Simulation summary

[PET-MAD, by classical dynamics] Nb5Si3 in I4/mcm, element: Si, temperature: 1700, vacancies: 2 (remark: an upper limit): log₁₀ of the silicon self-diffusion coefficient (or its upper limit) from molecular dynamics with a universal machine-learning potential at 1700 K with 2% of Si sites vacant = -8.65 cm²/s